At the optB88-vdW//rev-vdW-DF2 level, MoOI2(ads) on O-precovered Mo(110) with an O areal density of 8.0 × 10^14 cm⁻² (lateral cell area: 1.12 nm²) (remark: the same calculation in rev-vdW-DF2 missed its lab check on clean surfaces; the layer rearranges into a higher form than its reference, and a lower one may exist; an adsorbed state may be short-lived) shows a change in E_ads with respect to the pristine surface (positive = less strongly bound) of 1.80 eV. At the RPBE//rev-vdW-DF2 level, CH3OH adsorbed on the Ru(10-15) surface at an ethylbenzene precoverage of 1.8 nm⁻² (1.69 nm² cell, PhEt: ethylbenzene) (remark: the same calculation in rev-vdW-DF2 missed its lab check on clean surfaces; the clean surface's cell may differ in width) shows a change in E_ads with respect to the pristine surface (positive = less strongly bound) of 0.52 eV.